Simulation summary

Ti7MoN8 in #166 / r2SCAN meta-GGA / volume 9.5 Å³/atom
Sc15InHfSi15O56 in C2 / HSE06 hybrid DFT / calculated band gap 5.32 eV
Rb2LiGdH6 in #225 / HSE06 hybrid DFT / calculated band gap 3.35 eV
Li6O2Te in #162 / DD-RSH-CAM / calculated band gap by DD-RSH-CAM 4.75 eV